Computed values

At the r2SCAN meta-GGA level, the (20-21) face of Cu6ZnSi (copper zinc silicide) (space group P-6m2) shows a surface energy σ of 1.46 J m-2. According to r2SCAN meta-GGA, a (110)-oriented monoclinic Cu2GeS3 surface has a surface energy σ of 0.44 J m-2. At the r2SCAN meta-GGA level, the (10-1) face of LiVMoO6 (lithium vanadium molybdenum oxide) (space group Cm) shows a surface energy σ of 0.48 J m-2. According to r2SCAN meta-GGA, a (001)-oriented V2SiO5 surface (space group I4_1/amd) (remark: may be polar) has a surface energy σ of 2.21 J m-2. According to r2SCAN+rVV10, the (100) surface of CoTaTe2 (space group P21/c) has a surface energy σ of 0.19 J m-2. According to r2SCAN meta-GGA, a (10-14)-oriented α-NaFeO2-type BiKS2 surface has a surface energy σ of 0.24 J m-2. According to r2SCAN meta-GGA, the (131) face of Ta2V3B6 (tantalum vanadium boride) (space group Cmmm) has a surface energy σ of 3.02 J m-2. At the r2SCAN meta-GGA level, the (110) face of Sr3BiN (strontium bismuth nitride) (space group Pm-3m) shows a surface energy σ of 0.74 J m-2. According to r2SCAN meta-GGA, a (010)-oriented SrSi7P10 surface (space group P1) (remark: may be polar) has a surface energy σ of 0.81 J m-2. According to r2SCAN meta-GGA, a (22-43)-oriented intermetallic Li6CuGa2 surface (space group R-3m) has a surface energy σ of 0.69 J m-2. According to r2SCAN meta-GGA, a (30-1)-oriented ordered ZnSnAs0.5P1.5 surface (space group C2) has a surface energy σ of 0.82 J m-2. At the r2SCAN+rVV10 level, a (001)-oriented ordered ZnSnSb0.5P1.5 surface (space group C2) shows a surface energy σ of 0.79 J m-2. According to r2SCAN meta-GGA, a (11-20)-oriented ZrGe2O6 surface (space group P-31m) has a surface energy σ of 1.41 J m-2. According to DFT (PBEsol), the (001) surface of Nb4CoSi (space group P4/mcc) (no spin) has a surface energy σ of 2.80 J m-2. At the r2SCAN meta-GGA level, the (110) face of Nb5Cu4Si4 (niobium copper silicide) (space group I4/m) shows a surface energy σ of 2.09 J m-2. According to r2SCAN meta-GGA, the (001) surface of MnPd2 (space group Pnma) has a surface energy σ of 1.75 J m-2.